First-principles data

| formula | space group | case | theory | remark | result |
|---|---|---|---|---|---|
| sodium hexafluoroindate | Fm$\bar{3}$m | pressure: 20 GPa | MACE-MPA-0+D3(BJ) (machine-learned potential) | without LO-TO splitting | maximum zone-center phonon frequency (no LO-TO splitting) 744 cm-1 |
| Hf$_{2}$N$_{2}$O | P$\bar{3}$m1 | - | r2SCAN | doubtful: the cell is unstable against strain in DFT | c$_{11}$ 373.3 GPa; c$_{12}$ 228.1 GPa; c$_{13}$ 142.4 GPa; c$_{33}$ 237.3 GPa; c$_{44}$ 103.9 GPa |